Task: estimate the ωB97M-V/SMD//B3LYP-D4 result for hydrolytic Si–N scission by the acid H3O⁺(aq) in a Si(NH2)3-NHSi(OH)3 cluster representing silicon nitride (3 extra explicit H2O, [etchant] = 1 M, associative pathway) (remark: this method missed its lab check; the change with temperature is unreliable; probably overstates the barrier, as another protonated group would leave first; ωB97M-V's Si-N barriers are far below those from measured etch rates).
Answer: Gibbs free energy barrier at 80 °C (largest rise from the reactants or any preceding minimum) 71.4 kJ/mol, log10 of the pseudo-first-order Eyring rate constant per bond in s⁻¹ at 80 °C and 1 mol/L etchant 2.3, Gibbs free energy barrier at 160 °C (largest rise from the reactants or any preceding minimum) 73.5 kJ/mol and log10 of the pseudo-first-order Eyring rate constant per bond in s⁻¹ at 160 °C and 1 mol/L etchant 4.1

Task: estimate the ωB97M-V/SMD//B3LYP-D4 result for the aqueous cleavage of the Ga-O bond of Ga(OH)2(H2O)-OSn(OH)3 (a cluster model of an oxide of In, Ga, Zn or Sn, such as IGZO or ITO) by HF2⁻ (3 additional explicit waters, etchant concentration 1 mol/L, via initial coordination of the entering group to the metal) (remark: this method missed its lab check; the change with temperature is unreliable; the metal has fewer neighbors than in many solids, so may react far more easily than its film; the metal may hold too few waters; ωB97M-V's barriers on metals are below measured ones; forms with a further bridge, which can be much lower, were left out).
Answer: Gibbs free energy barrier at 80 °C (largest rise from the reactants or any preceding minimum) 20.4 kJ/mol and log10 of the pseudo-first-order Eyring rate constant per bond in s⁻¹ at 80 °C and 1 mol/L etchant 9.8

Q: What does ωB97M-V/SMD//B3LYP-D4 give for the aqueous oxidation of the Si-C bond of Si(OH)3-CH2SiH3 (a cluster model of SiC or SiCO) by HO2⁻ (1 M etchant, +3 explicit H2O, multi-step oxidation) (remark: this method missed its lab check; the change with temperature is unreliable; probably too high, as this functional overestimates saddles with a long O-O bond)?
A: The Gibbs free energy barrier at 80 °C (largest rise from the reactants or any preceding minimum) is 126.5 kJ/mol and the log10 of the pseudo-first-order Eyring rate constant per bond in s⁻¹ at 80 °C and 1 mol/L etchant is -5.8.

Q: What does ωB97M-V/SMD//B3LYP-D4 give for the oxidative attack of peracetic acid on the Si–Ge bond of SiHF2–GeH3 (a cluster mimicking SiGe) in aqueous medium (1 M etchant, +3 explicit H2O, multi-step oxidation) (remark: this method missed its lab check; the change with temperature is unreliable; ωB97M-V's barriers for Ge and SiGe are far above those from measured etch rates)?
A: The Gibbs free energy barrier at 80 °C (largest rise from the reactants or any preceding minimum) is 59.1 kJ/mol and the log10 of the pseudo-first-order Eyring rate constant per bond in s⁻¹ at 80 °C and 1 mol/L etchant is 4.1.

Task: estimate the ωB97M-V/SMD//B3LYP-D4 result for the aqueous oxidation of the Si-Si bond of Si(SiH3)(SnH3)(OH)-SiH3 (a cluster model of SiGeSn) by H2O2 (3 further explicit waters, etchant at 1 mol/L, one-step oxidation) (remark: this method missed its lab check; the change with temperature is unreliable; a lower path may exist; probably too high, as this functional overestimates saddles with a long O-O bond).
Answer: Gibbs free energy barrier at 80 °C (largest rise from the reactants or any preceding minimum) 151.8 kJ/mol and log10 of the pseudo-first-order Eyring rate constant per bond in s⁻¹ at 80 °C and 1 mol/L etchant -9.6

Task: estimate the ωB97M-V/SMD//B3LYP-D4 result for the wet-etch step in which aqueous HF2⁻ and NH4⁺ together break the Si-O bond of the SiO2 model Si(OSiH3)F2-OSiH3 (explicit solvation by 3 extra waters, 1 molar etchant in preassociated form, associative channel) (remark: this method missed its lab check; the change with temperature is unreliable).
Answer: Gibbs free energy barrier at 80 °C (largest rise from the reactants or any preceding minimum) 39.7 kJ/mol and log10 of the pseudo-first-order Eyring rate constant per bond in s⁻¹ at 80 °C and 1 mol/L preassociated etchant 7.0

Q: What does ωB97M-V/SMD//B3LYP-D4 give for the oxidation of the Si-Si bond in the silicon cluster model SiH2(SiH3)-SiH3 by H2SO5 in aqueous solution (3 extra explicit H2O, preassociated etchant at 1 mol/L, concerted oxidation) (remark: this method missed its lab check; the change with temperature is unreliable)?
A: The Gibbs free energy barrier at 80 °C (largest rise from the reactants or any preceding minimum) is 144.2 kJ/mol, the log10 of the pseudo-first-order Eyring rate constant per bond in s⁻¹ at 80 °C and 1 mol/L preassociated etchant is -8.5, the Gibbs free energy barrier at 130 °C (largest rise from the reactants or any preceding minimum) is 152.5 kJ/mol and the log10 of the pseudo-first-order Eyring rate constant per bond in s⁻¹ at 130 °C and 1 mol/L preassociated etchant is -6.8.

Q: What does ωB97M-V/SMD//B3LYP-D4 give for the reaction [Ga(OH)3–OSi(OH)3]⁻(aq) + HCl(aq) (Ga–O cleavage, Ga silicate cluster model) (pathway with the new ligand coordinating to the metal first, 3 additional explicit waters, preformed etchant complex at 1 mol/L) (remark: this method missed its lab check; the change with temperature is unreliable; the metal has fewer neighbors than in many solids, so may react far more easily than its film; the metal may hold too few waters; ωB97M-V's barriers on metals are below measured ones; forms with a further bridge, which can be much lower, were left out)?
A: The Gibbs free energy barrier at 80 °C (largest rise from the reactants or any preceding minimum) is 44.4 kJ/mol and the log10 of the pseudo-first-order Eyring rate constant per bond in s⁻¹ at 80 °C and 1 mol/L preassociated etchant is 6.3.

Q: What does ωB97M-V/SMD//B3LYP-D4 give for the reaction of HF with GeH3–SiH3 (model compound for SiGe) that cleaves the Ge–Si linkage in aqueous solution (3 additional explicit water molecules, 1 M etchant, direct pathway without adduct formation) (remark: this method missed its lab check; the change with temperature is unreliable; ωB97M-V's barriers for Ge and SiGe are far above those from measured etch rates)?
A: The Gibbs free energy barrier at 80 °C (largest rise from the reactants or any preceding minimum) is 177.0 kJ/mol and the log10 of the pseudo-first-order Eyring rate constant per bond in s⁻¹ at 80 °C and 1 mol/L etchant is -13.3.

Task: estimate the ωB97M-V/SMD//B3LYP-D4 result for the aqueous cleavage of the B-N bond of B(OH)2-NHB(NH2)2 (a cluster model of boron nitride) by acid hydrolysis with H3O⁺ (3 extra explicit H2O, [etchant] = 1 M, associative pathway) (remark: this method missed its lab check; the change with temperature is unreliable).
Answer: Gibbs free energy barrier at 80 °C (largest rise from the reactants or any preceding minimum) 44.7 kJ/mol, log10 of the pseudo-first-order Eyring rate constant per bond in s⁻¹ at 80 °C and 1 mol/L etchant 6.3, Gibbs free energy barrier at 160 °C (largest rise from the reactants or any preceding minimum) 59.8 kJ/mol and log10 of the pseudo-first-order Eyring rate constant per bond in s⁻¹ at 160 °C and 1 mol/L etchant 5.7

Task: estimate the ωB97M-V/SMD//B3LYP-D4 result for the aqueous cleavage of the Si-N bond of Si(OSi(OH)3)(OH)2-NHSiH3 (a cluster model of nitride with silica on it) by F⁻ (3 extra explicit H2O, [etchant] = 1 M, associative pathway) (remark: this method missed its lab check; the change with temperature is unreliable; ωB97M-V's Si-N barriers are far below those from measured etch rates).
Answer: Gibbs free energy barrier at 80 °C (largest rise from the reactants or any preceding minimum) 70.0 kJ/mol and log10 of the pseudo-first-order Eyring rate constant per bond in s⁻¹ at 80 °C and 1 mol/L etchant 2.5

Q: What does ωB97M-V/SMD//B3LYP-D4 give for the cleavage of the Ga–O bond in the Ga(OH)2(H2O)–OSn(OH)3 cluster (a model of In, Ga, Zn or Sn oxide, e.g. IGZO or ITO) by aqueous H3PO4 (3 additional explicit waters, etchant concentration 1 mol/L, via initial coordination of the entering group to the metal) (remark: this method missed its lab check; the change with temperature is unreliable; rough, as its top isn't a saddle; the metal has fewer neighbors than in many solids, so may react far more easily than its film; the metal may hold too few waters; ωB97M-V's barriers on metals are below measured ones; forms with a further bridge, which can be much lower, were left out)?
A: The Gibbs free energy barrier at 80 °C (largest rise from the reactants or any preceding minimum) is 42.4 kJ/mol, the log10 of the pseudo-first-order Eyring rate constant per bond in s⁻¹ at 80 °C and 1 mol/L etchant is 6.6, the Gibbs free energy barrier at 160 °C (largest rise from the reactants or any preceding minimum) is 42.5 kJ/mol and the log10 of the pseudo-first-order Eyring rate constant per bond in s⁻¹ at 160 °C and 1 mol/L etchant is 7.8.

Q: What does ωB97M-V/SMD//B3LYP-D4 give for the Zr–N bond-breaking reaction of Zr(OH)3-NH2 (a cluster representing an oxidized zirconium nitride surface) with F⁻ in water (3 additional explicit waters, etchant concentration 1 mol/L, via initial coordination of the entering group to the metal) (remark: this method missed its lab check; the change with temperature is unreliable; the metal has fewer neighbors than in many solids, so may react far more easily than its film; the metal may hold too few waters; ωB97M-V's barriers on metals are below measured ones)?
A: The Gibbs free energy barrier at 80 °C (largest rise from the reactants or any preceding minimum) is 40.1 kJ/mol and the log10 of the pseudo-first-order Eyring rate constant per bond in s⁻¹ at 80 °C and 1 mol/L etchant is 6.9.

Q: What does ωB97M-V/SMD//B3LYP-D4 give for the aqueous oxidation of the Ge-H bond of Ge(GeH3)2(SiH3)-H (a cluster model of SiGe) by HO2⁻ (3 further explicit waters, etchant at 1 mol/L, one-step oxidation) (remark: this method missed its lab check; the change with temperature is unreliable; B3LYP-D4 and ωB97M-V disagree, so the saddle may be misplaced; probably too high, as this functional overestimates saddles with a long O-O bond; ωB97M-V's barriers for Ge and SiGe are far above those from measured etch rates)?
A: The Gibbs free energy barrier at 80 °C (largest rise from the reactants or any preceding minimum) is 135.2 kJ/mol and the log10 of the pseudo-first-order Eyring rate constant per bond in s⁻¹ at 80 °C and 1 mol/L etchant is -7.1.

Q: What does ωB97M-V/SMD//B3LYP-D4 give for the aqueous cleavage of the In-N bond of In(OH)F(H2O)-NHIn(OH)2(H2O) (a cluster model of InN) by HF with H3O⁺ (3 further explicit waters, etchant at 1 mol/L, its parts already together, a path on which the metal first binds the new group) (remark: this method missed its lab check; the change with temperature is unreliable; the metal has fewer neighbors than in many solids, so may react far more easily than its film; the metal may hold too few waters; ωB97M-V's barriers on metals are below measured ones; forms with a further bridge, which can be much lower, were left out)?
A: The Gibbs free energy barrier at 80 °C (largest rise from the reactants or any preceding minimum) is 83.0 kJ/mol and the log10 of the pseudo-first-order Eyring rate constant per bond in s⁻¹ at 80 °C and 1 mol/L preassociated etchant is 0.6.

Q: What does ωB97M-V/SMD//B3LYP-D4 give for the aqueous cleavage of the Si-O bond of Si(OSiH3)(OH)2-OSiH3 (a cluster model of SiO2) by water (helped by acetic acid) (3 extra explicit H2O, [etchant] = 1 M, associative pathway) (remark: this method missed its lab check; the change with temperature is unreliable)?
A: The Gibbs free energy barrier at 80 °C (largest rise from the reactants or any preceding minimum) is 92.5 kJ/mol and the log10 of the pseudo-first-order Eyring rate constant per bond in s⁻¹ at 80 °C and 1 mol/L etchant is -0.8.